{"compound": "Σ9 (221) symmetric tilt grain boundary about the [1-10] axis in CsCl-type RuAl with Cl in place of Al", "system": "number of solute atoms per unit GB area = 3.75 nm⁻²", "method": "r2SCAN", "shortest Cl-Ru contact [angstrom]": 2.35, "shortest Cl-Al contact [angstrom]": 2.94, "QTAIM (Bader) atomic charge of the Cl solute [e]": -0.50, "solute-induced expansion normal to the boundary (relative to the clean boundary) [angstrom]": 0.19}
{"compound": "MoO₂(NH₂)Br* → MoO₂(NH₂)* + Br* on the Mo/N-terminated β-Mo₂N(001) surface", "method": "r2SCAN+rVV10//rev-vdW-DF2", "remark": "the same calculation in rev-vdW-DF2 missed its lab check; the top lies below the separated reactants or products", "activation barrier relative to the adsorbed reactant [eV]": 0.27}
{"compound": "θ-Al₂O₃", "system": "vacancy on the oxygen sublattice, charge +1, spin 1/2, on the O site with 3 Al at a mean 1.83 Å, about Cs symmetry, nucleus: Al with 5 O at 1.84 to 1.97 Å, 3.43 Å from the atom with the most spin, mean of 2 alike", "method": "HSE06", "remark": "this charge is never the stable one; the isotropic part lacks core polarization", "smallest-magnitude principal component of A(²⁷Al) [MHz]": 36.6, "intermediate-magnitude principal component of A(²⁷Al) [MHz]": 36.7, "largest-magnitude principal value of the ²⁷Al hyperfine tensor [MHz]": 54.3}
{"compound": "Ga₂O₃ with an amorphous structure", "system": "O atom (bonded to 3 Ga; 1.73 Å from the defect) at interstitial H (charge +1; as a hydroxyl; nearest metals Ga at 2.4 Å, Ga at 2.5 Å, Ga at 2.5 Å, Ga at 2.7 Å and Ga at 2.8 Å)", "method": "LAK on r2SCAN geometries", "remark": "such values missed their lab check; a learned potential made the glass", "oxygen-17 quadrupolar coupling C_Q [MHz]": 5.05}
{"compound": "amorphous InGaZnO_x (In/Ga/Zn molar ratio 2/3/1)", "system": "Ga atom (with a share of the trapped electrons; neighbours O at 1.86, 1.91 and 1.92 Å; nearest metal Ga at 2.40 Å; 3.16 Å from the defect) at interstitial H (charge -1; as a hydroxyl; nearest metals Zn at 2.5 Å, Ga at 2.5 Å, Ga at 2.6 Å, Ga at 2.8 Å and Ga at 3.2 Å)", "method": "HSE06 ΔSCF on r2SCAN geometries", "remark": "not checked against measurements; a learned potential made the glass; metals trap two of the electrons, and in HSE06 such forms are almost never as stable as charge +1; without the cell's charged background, about 0.2 eV higher per unit of positive charge", "EB(Ga 2p) − ⟨EB(Ga 2p, defect-free film)⟩ [eV]": -0.88}
{"compound": "gas-phase electron–GaH₂I collision process yielding the GaHI⁺ fragment ion, a neutral H atom and 2 free electrons", "method": "r2SCAN-D4//ωB97X-D3(BJ)", "remark": "not checked against measurements", "thermodynamic threshold energy at 0 K [eV]": 10.44}
{"compound": "reaction Ru(Me-amd)* + O* → Ru(CH3NC(CH3)NCH2)* + OH* on Ru(10-15)", "system": "Me-amd: N,N'-dimethylacetamidinate", "method": "r2SCAN+rVV10//rev-vdW-DF2", "remark": "the same calculation in rev-vdW-DF2 missed its lab check", "activation energy relative to the separately adsorbed reactants [eV]": 1.64}
{"compound": "Y in place of Hf paired with a vacancy of O at the 180° domain wall on (100) in polar orthorhombic (Pca21) Hf0.5Zr0.5O2", "system": "with the tetragonal pattern reversed and the polar layers in register, cations ordered in planes that alternate along c, charge +1, defect at (0, 0, 0) and (-0.25, -0.25, -0.25) of the non-polar parent's cell, 3-fold O site, one defect per 51 Å² of wall", "method": "r2SCAN+rVV10", "remark": "not checked against measurements; uncorrected for its images' field, which can attract the wall; the defect changes its form as the wall passes", "absolute energy difference between the two domains [eV]": 0.805}